Computed values

r2SCAN+rVV10 gives a shorted capacitor of wurtzite Al0.86B0.14N (0001) between WSi2(110) electrodes (8 cation planes thick, ordered alloy with zigzag chains of the rarer cation, tetragonal WSi2 strained to fit the film, single domain, planes counted from the interface that the polarization points away from) (remark: not checked against measurements; an interface reacted) a density of states at the Fermi level in cation plane 7 of 0.0028 per eV per cation and a density of states at the Fermi level in cation plane 8 of 0.016 per eV per cation.

r2SCAN+rVV10 gives a wurtzite Ga$_{0.67}$Sc$_{0.33}$N(0001) film sandwiched between Rh-terminated RhAl(001) electrodes under short-circuit conditions (thickness 8 cation planes, zigzag-chain ordered alloy (minority cation), CsCl-type RhAl electrodes strained to the film's lattice, abrupt monodomain model, planes counted from the electrode P points away from) (remark: not checked against measurements) a density of states at the Fermi level in cation plane 7 of 0.037 per eV per cation and a density of states at the Fermi level in cation plane 8 of 0.091 per eV per cation.

r2SCAN+rVV10 gives a polar Pca2_1 ZrO$_2$(001) slab between the (110) faces of two molybdenum electrodes shorted together (8 cation planes thick, bcc Mo strained to fit the film, abrupt single-domain model, polarization counted from cubic fluorite, with 1/2 N added for each outermost cation at its top interface, polarized away from the top interface, planes counted from the interface that the polarization points away from) (remark: not checked against measurements) a density of states at the Fermi level in cation plane 7 of 0.0086 per eV per cation and a density of states at the Fermi level in cation plane 8 of 0.16 per eV per cation.